Simulation summary

Calculations on an ordered monolayer of the sulfonic acid C8H18O3S (R-SO3H → RSO3* + ½ H2, R = octyl) on unfunctionalized NiAl(110) (4.33 molecules per nm², 1 per cell) with rev-vdW-DF2 (remark: not checked against measurements) yield a SAM formation energy per molecule vs the unfunctionalized surface and gas-phase precursor (negative if exothermic) of -2.42 eV, a grafting energy per unit area from the vapour onto the ungrafted surface (negative = favourable) of -10.5 eV/nm² and a substrate workfunction (WF) before SAM deposition of 4.97 eV. With optB88-vdW on rev-vdW-DF2 geometries, we obtain for an ordered monolayer of the amine C12H27N (R-NH2 → RNH2*, R = dodecyl) on bare Pd(111) substrate (5.09 molecules per nm², 1 per cell) (remark: not checked against measurements; r2SCAN+rVV10's magnetism here may be an artefact) a SAM formation energy per molecule vs the unfunctionalized surface and gas-phase precursor (negative if exothermic) of -2.11 eV.